Simulation summary

At the r²SCAN level, Ag6(TeO6)(O2) [R-3] shows a shear modulus of 11 GPa and a Young's modulus of 30 GPa.
At the r²SCAN level, Mo9Se11 [P63/m] shows a shear modulus of 16 GPa and a Young's modulus of 43 GPa.
At the r2SCAN+rVV10 level, RaAc11Sb4Te8 [P4/mmm] shows a shear modulus of 26 GPa and a Young's modulus of 67 GPa.
At the r²SCAN level, Cu3HfO12Ta3 [P2/c] shows a shear modulus of 103 GPa and a Young's modulus of 267 GPa.
At the r²SCAN level, Ni3ReTe8 [P-3m1] shows a shear modulus of 15 GPa and a Young's modulus of 40 GPa.
According to r2SCAN+rVV10, F4Hg3Zn [P21/c] has a shear modulus of 19 GPa and a Young's modulus of 52 GPa.
According to r²SCAN, CdH2O4Pt [C2/m] has a shear modulus of 31 GPa and a Young's modulus of 86 GPa.
At the r²SCAN level, Au3Cd5 [I4/mcm] shows a shear modulus of 25 GPa and a Young's modulus of 69 GPa.
According to r²SCAN, VW [Pm-3m] has a shear modulus of 61 GPa and a Young's modulus of 169 GPa.
According to r²SCAN, ErTmAu2 [P21/m] has a shear modulus of 27 GPa and a Young's modulus of 73 GPa.
At the r²SCAN level, Hf11Au6N6 [Pmmn] shows a shear modulus of 90 GPa and a Young's modulus of 234 GPa.
At the r2SCAN+U level, rubidium ferrate(VI) [Pnma] shows a shear modulus of 15 GPa and a Young's modulus of 38 GPa.
At the r²SCAN level, KNb2O5 [Pnma] shows a shear modulus of 30 GPa and a Young's modulus of 78 GPa.
According to r2SCAN+rVV10, rock-salt yttrium(III) nitride [Fm-3m] has a shear modulus of 131 GPa and a Young's modulus of 314 GPa.
According to r2SCAN+rVV10, NiP2S6Zn [P21] has a shear modulus of 23 GPa and a Young's modulus of 57 GPa.
At the r²SCAN level, N2NbTa [P-6m2] shows a shear modulus of 222 GPa and a Young's modulus of 549 GPa.
At the r²SCAN level, Ca3Mg3O12Te2 [Ia-3d] shows a shear modulus of 65 GPa and a Young's modulus of 162 GPa.
At the r²SCAN level, Co2Nb2NiSi3Ti [Pnma] shows a shear modulus of 130 GPa and a Young's modulus of 326 GPa.
According to r²SCAN, Mn15ReN16 [Im-3m] has a shear modulus of 118 GPa and a Young's modulus of 297 GPa.
At the r2SCAN+rVV10 level, La3Zn3As3N2 [Pmmn] shows a shear modulus of 33 GPa and a Young's modulus of 87 GPa.
At the GGA-PBEsol level, La3N4Ta [C2/m] shows a shear modulus of 91 GPa and a Young's modulus of 228 GPa.
At the r2SCAN+rVV10 level, As6GaIn5Te6Zn6 [P1] shows a shear modulus of 27 GPa and a Young's modulus of 69 GPa.
According to r²SCAN, C5Ca3Hf5O3 [P4/mmm] has a shear modulus of 140 GPa and a Young's modulus of 333 GPa.
According to r²SCAN, Ca3O12SrZr4 [R3] has a shear modulus of 78 GPa and a Young's modulus of 201 GPa.